When TiSbTe [Immm, no. 71] is calculated with DFT (PBEsol) (remark: without LO-TO splitting), the highest optical phonon frequency at Γ is 280 1/cm.

We ran DFT (PBEsol) on Hf4AlC2Se [P-6m2, no. 187] (remark: without LO-TO splitting) and found that its highest optical phonon frequency at Γ is 603 1/cm.

We ran DFT (PBEsol) on NbMo2 [P-3m1, no. 164] (remark: without LO-TO splitting) and found that its highest optical phonon frequency at Γ is 258 1/cm.

When ScPdAg [Cmcm, no. 63] is calculated with SevenNet-0 (machine-learned potential) (remark: without LO-TO splitting), the highest optical phonon frequency at Γ is 224 1/cm.